DFT results

formula  symmetry  system  method  remark  result
orthorhombic lead zirconate  -  substitutional Ti impurity at the Zr site, on 1 of 8 sublattice sites  hybrid DFT (HSE06)  -  a 5.898 angstrom; b-axis length 11.73 angstrom; c-axis lattice parameter 8.164 angstrom; average distance from the dopant site to its 6 nearest neighbors 2.012 angstrom; ΔV_atom/V_atom -1.395 %
CaAu4Cd2  I4/mmm  (100) surface, 10.6 Å film  DFT (PBEsol)  -  vacuum work function 4.64 eV
CuPt7  Fm-3m  substitutional Fe impurity at the Cu site, on 1 of 4 sublattice sites  DFT (PBEsol)  doubtful  mean density of states in a window of roughly ±0.4 eV centred on EF 1.126 states/eV per atom; M_tot per cell 5.311 μB
AgLaSrSTe2  Cmcm  -  r2SCAN+D3(BJ)-ATM  -  hole effective mass (harmonic mean over directions) 0.570 m_0
alpha-Sn  Fd-3m  Be substituting for Sn, 1 in 32  DFT (r2SCAN)  -  a 6.499 angstrom; average distance from the dopant site to its 4 nearest neighbors 2.462 angstrom; ΔV_atom/V_atom -3.098 %
Rb4FrH5 (100) surface  Immm  6.4 Å thick  DFT (r2SCAN)  -  surface energy per unit area 0.28 J/m^2
Ni12PdCoPt2  Fmm2  -  DFT (r2SCAN)  -  crystal density 11.32 g/cm3; average nearest-neighbor distance ⟨dNN⟩ 2.474 angstrom; a 8.330 angstrom; b-axis length 10.12 angstrom; c-axis lattice parameter 8.768 angstrom; average nearest-neighbor distance around Co (CN = 12) 2.486 angstrom
Zr2Nb2Fe4As3P  Pm  -  DFT (PBEsol)  -  mean density of states in a window of roughly ±0.4 eV centred on EF 0.721 states/eV per atom; energy of mixing ΔE_mix (reference states: ZrNbFe2P2 and ZrNbFe2As2, both in space group Pmn21) 4.066 meV per atom
Mn3RhTe8  R-3m  isolated sheet, 1-layer  r2SCAN+rVV10  -  vacuum work function 4.96 eV
HfTa4VC4  P2/m  -  r2SCAN+D3(BJ)-ATM  -  mean density of states in a window of roughly ±0.4 eV centred on EF 0.317 states/eV per atom
Cu6SeS3Cl4  R3  -  DFT (PBEsol)  -  ΔEf -0.22 eV/atom
hafnium lead carbide MAX phase  -  substitutional N impurity at the C site, on 1 of 8 sublattice sites  DFT (PBEsol)  -  substitution energy E_sub -1.24 eV
antimony arsenide (SbAs)  Imm2  -  revTPSS  doubtful  mean density of states in a window of roughly ±0.4 eV centred on EF 0.144 states/eV per atom
PuOF  P4/nmm  Cl substituting for O, 1 in 8  MS-B86bl  doubtful  mean density of states in a window of roughly ±0.4 eV centred on EF 1.422 states/eV per atom; near-EF spin polarization 100 %
MgZn3W4O16  C2  -  DFT (r2SCAN)  doubtful  hole effective mass (harmonic mean over directions) 2.221 m_0
Pt7Rh5  C2/m  substitutional Ir impurity at the Pt site (next to 6 Pt and 6 Rh), on 1 of 21 sublattice sites  r2SCAN+SOC  -  mean density of states in a window of roughly ±0.4 eV centred on EF 1.454 states/eV per atom